First-principles data

| formula | space group | functional | result |
|---|---|---|---|
| Mn3Al5 | Cmmm | r²SCAN | mean Bader charge (Mn) -0.53 e; mean Bader charge (Al) 0.32 e |
| Ag2VO2(PO4) | C2/m | r²SCAN | mean Bader charge (Ag) 0.75 e; mean Bader charge (V) 2.30 e; mean Bader charge (P) 3.88 e; mean Bader charge (O) -1.28 e |
| Li4Ni2(HPO4)3(PO4) | P1 | r2SCAN+U | mean Bader charge (Li) 0.91 e; mean Bader charge (Ni) 1.52 e; mean Bader charge (H) 0.65 e; mean Bader charge (P) 3.88 e; mean Bader charge (O) -1.51 e |
| Cs₃AuSe | #11 | r2SCAN+rVV10 | mean Bader charge (Cs) 0.73 e; mean Bader charge (Au) -0.74 e; mean Bader charge (Se) -1.45 e |
| Ni₄Rh₅ | #139 | r²SCAN | mean Bader charge (Ni) 0.18 e; mean Bader charge (Rh) -0.15 e |
| Ba2Ge2Bi | Cmmm | r2SCAN+rVV10 | mean Bader charge (Ba) 1.22 e; mean Bader charge (Ge) -0.75 e; mean Bader charge (Bi) -0.93 e |
| Ba₂InSbAs | #11 | r2SCAN+rVV10 | mean Bader charge (Ba) 1.29 e; mean Bader charge (In) 0.15 e; mean Bader charge (Sb) -1.26 e; mean Bader charge (As) -1.47 e |
| HfZnSi | #62 | r²SCAN | mean Bader charge (Hf) 1.40 e; mean Bader charge (Zn) -0.25 e; mean Bader charge (Si) -1.15 e |
| Gd₇LuO₁₂ | #24 | r²SCAN | mean Bader charge (Gd) 2.12 e; mean Bader charge (Lu) 2.18 e; mean Bader charge (O) -1.42 e |
| SrYO(BO₃) | #62 | r²SCAN | mean Bader charge (Sr) 1.63 e; mean Bader charge (Y) 2.24 e; mean Bader charge (B) 2.40 e; mean Bader charge (O) -1.57 e |
| CuAl(SO₄)₂ | #12 | r²SCAN | mean Bader charge (Cu) 0.79 e; mean Bader charge (Al) 2.64 e; mean Bader charge (S) 4.16 e; mean Bader charge (O) -1.47 e |
| LiNb₂O₄ | #58 | r²SCAN | mean Bader charge (Li) 0.91 e; mean Bader charge (Nb) 2.03 e; mean Bader charge (O) -1.24 e |
| YSc₂Ga₄ | #139 | r²SCAN | mean Bader charge (Y) 1.59 e; mean Bader charge (Sc) 1.40 e; mean Bader charge (Ga) -1.10 e |
| ScTiGa₂ | #123 | r²SCAN | mean Bader charge (Sc) 1.33 e; mean Bader charge (Ti) 0.91 e; mean Bader charge (Ga) -1.12 e |
| Hf₃MnFe₂ | #123 | r²SCAN | mean Bader charge (Hf) 1.15 e; mean Bader charge (Mn) -0.90 e; mean Bader charge (Fe) -1.28 e |
| NaCdZn₂F₇ | #74 | r²SCAN | mean Bader charge (Na) 0.91 e; mean Bader charge (Cd) 1.53 e; mean Bader charge (Zn) 1.52 e; mean Bader charge (F) -0.78 e |
| K₂CdHfS₄ | #10 | r²SCAN | mean Bader charge (K) 0.81 e; mean Bader charge (Cd) 1.02 e; mean Bader charge (Hf) 2.30 e; mean Bader charge (S) -1.23 e |
| MnNi₁₂Zn₃ | #123 | r²SCAN | mean Bader charge (Mn) 0.69 e; mean Bader charge (Ni) -0.14 e; mean Bader charge (Zn) 0.31 e |
| MnPtAu₆ | #12 | r²SCAN | mean Bader charge (Mn) 1.11 e; mean Bader charge (Pt) -0.15 e; mean Bader charge (Au) -0.16 e |
| La₂NiCu₃Ga₄ | #115 | r²SCAN | mean Bader charge (La) 1.54 e; mean Bader charge (Ni) -0.54 e; mean Bader charge (Cu) -0.55 e; mean Bader charge (Ga) -0.22 e |
| C15H19AuClN3O | P-1 | r2SCAN+rVV10 | mean Bader charge (N) -1.00 e; mean Bader charge (H) 0.07 e; mean Bader charge (Au) 0.24 e; mean Bader charge (C) 0.21 e; mean Bader charge (O) -1.18 e; mean Bader charge (Cl) -0.57 e |
| Ca₃Pd₂Ga₉ | #71 | r²SCAN | mean Bader charge (Ca) 1.35 e; mean Bader charge (Pd) -0.77 e; mean Bader charge (Ga) -0.28 e |
| SrPtF₆ | #166 | r²SCAN | mean Bader charge (Sr) 1.78 e; mean Bader charge (Pt) 2.02 e; mean Bader charge (F) -0.63 e |
| TaCoRu₂ | #123 | r²SCAN | mean Bader charge (Ta) 1.38 e; mean Bader charge (Co) -0.15 e; mean Bader charge (Ru) -0.61 e |
| C₈H₄Cu₃IN₈ | #12 | r2SCAN+rVV10 | mean Bader charge (Cu) 0.63 e; mean Bader charge (C) 0.25 e; mean Bader charge (N) -0.47 e; mean Bader charge (H) 0.08 e; mean Bader charge (I) -0.48 e |
| BaMgCu₂ | #194 | r²SCAN | mean Bader charge (Ba) 1.11 e; mean Bader charge (Mg) 1.32 e; mean Bader charge (Cu) -1.21 e |
| Nb₂W₂Mo₃ | #12 | r²SCAN | mean Bader charge (Nb) 0.58 e; mean Bader charge (W) -0.33 e; mean Bader charge (Mo) -0.16 e |
| LaPd₄B | #191 | r²SCAN | mean Bader charge (La) 1.63 e; mean Bader charge (Pd) -0.43 e; mean Bader charge (B) 0.07 e |
| Ti2MnFePt2Ga2 | P-4m2 | r²SCAN | mean Bader charge (Ti) 1.41 e; mean Bader charge (Mn) 0.32 e; mean Bader charge (Fe) -0.11 e; mean Bader charge (Pt) -1.69 e; mean Bader charge (Ga) 0.17 e |
| Sc₂NiIrAl₄ | #38 | r²SCAN | mean Bader charge (Sc) 1.57 e; mean Bader charge (Ni) -3.19 e; mean Bader charge (Ir) -4.38 e; mean Bader charge (Al) 1.11 e |
| NiSb2O6 | P42/mnm | r2SCAN+U | mean Bader charge (Ni) 1.40 e; mean Bader charge (Sb) 3.11 e; mean Bader charge (O) -1.27 e |
| Mg3In7 | C2/m | r²SCAN | mean Bader charge (Mg) 1.43 e; mean Bader charge (In) -0.61 e |